{"formula": "Rh", "sg": "I4/mmm", "xc": "r²SCAN", "density [g/cm³]": 12.11, "mean distance to the nearest neighbour [Å]": 2.659, "lattice constant a [Å]": 3.258, "lattice constant c [Å]": 2.659, "mean distance from the Rh site to its 10 nearest neighbours [Å]": 2.660, "measured": "Rh (fcc, Fm-3m): density 12.4 g/cm³ (298 K)"}
{"formula": "PbSnSr₂Br₈", "sg": "C2/m", "xc": "r²SCAN+rVV10", "density [g/cm³]": 4.443, "mean distance to the nearest neighbour [Å]": 3.014, "lattice constant a [Å]": 12.39, "lattice constant b [Å]": 8.897, "lattice constant c [Å]": 9.891, "β of the conventional cell [°]": 128.6}
{"formula": "ordered Cd₀.₇₅Zn₀.₂₅S", "sg": "P4̄3m", "xc": "r²SCAN", "density [g/cm³]": 4.629, "mean distance to the nearest neighbour [Å]": 2.425, "lattice constant a [Å]": 5.753, "mean distance from the S site to its 4 nearest neighbours [Å]": 2.494}
{"formula": "BaNiSO", "sg": "Cmcm", "xc": "PBEsol", "density [g/cm³]": 5.717, "mean distance to the nearest neighbour [Å]": 2.199, "lattice constant a [Å]": 3.881, "lattice constant b [Å]": 12.16, "lattice constant c [Å]": 6.010, "mean distance from the Ni site to its 2 nearest neighbours [Å]": 1.918}
{"formula": "HgRhZr₂", "sg": "P4/mmm", "xc": "PBEsol", "density [g/cm³]": 10.67, "mean distance to the nearest neighbour [Å]": 2.877, "lattice constant a [Å]": 3.118, "lattice constant c [Å]": 7.778, "mean distance from the Rh site to its 8 nearest neighbours [Å]": 2.810}
{"formula": "ZrBaAs₂O₈", "sg": "C2/m", "xc": "HSE06", "density [g/cm³]": 4.294, "mean distance to the nearest neighbour [Å]": 1.801, "lattice constant a [Å]": 8.758, "lattice constant b [Å]": 5.592, "lattice constant c [Å]": 8.006, "β of the conventional cell [°]": 92.58}
{"formula": "AuBO₂", "sg": "Cc", "xc": "r²SCAN", "density [g/cm³]": 6.920, "mean distance to the nearest neighbour [Å]": 1.537, "lattice constant c [Å]": 4.429, "β of the conventional cell [°]": 93.39, "mean distance from the Au site to its 2 nearest neighbours [Å]": 2.059}
{"formula": "GaCu₂Ti", "sg": "P6₃/mmc", "xc": "r²SCAN", "density [g/cm³]": 7.373, "mean distance to the nearest neighbour [Å]": 2.484, "lattice constant a [Å]": 4.079, "lattice constant c [Å]": 7.649, "mean distance from the Cu site to its 11 nearest neighbours [Å]": 2.597}